Simulation summary

## ordered PbSe₀.₂₅Te₀.₇₅ in P4/mmm, No. 123, Sb_Te center (site 2 of 2), 8.33% Sb doping
LDA results
remark: doubtful: the moment doesn't fit the electron count, so bands are partly filled on this k-mesh
net magnetic moment of the simulation cell (spin only): 0.643 μ_B
largest local magnetic moment (spin contribution): 0.163 μ_B

## rhombohedral BiAlO3 in R3c, Zn substituting for Al, 1 in 8
PBE results
net magnetic moment of the simulation cell (spin only): 0.975 μ_B
largest local magnetic moment (spin contribution): 0.091 μ_B

## Mo₂S₂TeSe in P3m1, No. 156, V_Se[0] center (site 2 of 2), supercell of 36 atoms
LDA results
net magnetic moment of the simulation cell (spin only): 0.000 μ_B
largest local magnetic moment (spin contribution): 0.000 μ_B

## calcite-type FeBO₃, In_Fe center, site fraction 1/8
mBJ results
net magnetic moment of the simulation cell (spin only): 5 μ_B
largest local magnetic moment (spin contribution): 4.182 μ_B

## Mg₃MnO₄ in C2/m, No. 12, Al_Mn center, site fraction 1/6
r2SCAN results
remark: doubtful: the moment doesn't fit the electron count, so bands are partly filled on this k-mesh
net magnetic moment of the simulation cell (spin only): 5.086 μ_B
largest local magnetic moment (spin contribution): 4.105 μ_B

## inverse spinel Mg₂TiO₄ in Imma, No. 74, Ag_Mg center (4-fold site), site fraction 1/8
PBE results
remark: doubtful
net magnetic moment of the simulation cell (spin only): 0.999 μ_B
largest local magnetic moment (spin contribution): 0.349 μ_B

## hexagonal La2O3 in P-3m1, neutral F interstitial, 30-atom cell
r2SCAN results
net magnetic moment of the simulation cell (spin only): 0.998 μ_B
largest local magnetic moment (spin contribution): 0.105 μ_B

## ordered Mg₀.₈Zn₀.₂O in R3̄m, No. 166, Al_Mg center (site 2 of 2), site fraction 1/16
PBEsol results
remark: doubtful
net magnetic moment of the simulation cell (spin only): 0.126 μ_B
largest local magnetic moment (spin contribution): 0.030 μ_B

## MgHfTa₂O₈ in P2, No. 3, Hᵢ[0] center, supercell of 24 atoms
PBE results
remark: doubtful
net magnetic moment of the simulation cell (spin only): 1.001 μ_B
largest local magnetic moment (spin contribution): 0.340 μ_B

## ZnCr2O4 in I41/amd, F substituting for O, 1 in 16
PBE0 results
remark: doubtful
net magnetic moment of the simulation cell (spin only): 0.500 μ_B
largest local magnetic moment (spin contribution): 3.185 μ_B

## InMnO₃ in P6₃/mmc, No. 194, Sn_Mn center, 25% Sn doping
PBE results
remark: not the ground state
net magnetic moment of the simulation cell (spin only): 11.9 μ_B
largest local magnetic moment (spin contribution): 3.598 μ_B

## Hf2ZrSe6 in P-3m1, P substituting for Se (site 1 of 3), 1 in 24
PBE+D3(BJ) results
remark: doubtful
net magnetic moment of the simulation cell (spin only): 0.297 μ_B
largest local magnetic moment (spin contribution): 0.021 μ_B

## Mg₅ZnO₆ in P2/m, No. 10, V_Mg[0] center (site 2 of 3), supercell of 24 atoms
PBE results
net magnetic moment of the simulation cell (spin only): 2 μ_B
largest local magnetic moment (spin contribution): 0.221 μ_B

## cobalt blue (CoAl₂O₄), Ag_Co center, site fraction 1/8
r2SCAN results
remark: doubtful: the moment doesn't fit the electron count, so bands are partly filled on this k-mesh
net magnetic moment of the simulation cell (spin only): 2.533 μ_B
largest local magnetic moment (spin contribution): 2.530 μ_B

## Sb4SSe5, neutral Se vacancy (site 1 of 3) in a sheet, 20-atom cell
PBE results
remark: doubtful
net magnetic moment of the simulation cell (spin only): 0.181 μ_B
largest local magnetic moment (spin contribution): 0.055 μ_B

## In₂GaAlSb₄ in P4̄m2, No. 115, Ti_Ga center, site fraction 1/4
PBEsol results
net magnetic moment of the simulation cell (spin only): 0.924 μ_B
largest local magnetic moment (spin contribution): 0.735 μ_B